First-principles data

compound	system	method	remark	quadrupole coupling C_Q of ⁶⁷Zn [MHz]	field-gradient asymmetry η
amorphous InGaZnO4 (a-InGaZnO4)	Zn atom (bonded to 4 O; 3.42 Å from the defect) at an O vacancy holding one H (charge +1; as H on metal; the missing O was bonded to 2 In and 1 Zn; nearest metals In at 2.1 Å, In at 2.1 Å, Zn at 2.3 Å, Ga at 2.9 Å and Zn at 3.1 Å)	r²SCAN	such values missed their lab check; a learned potential made the glass; the structure isn't a minimum in HSE06	17.2	0.86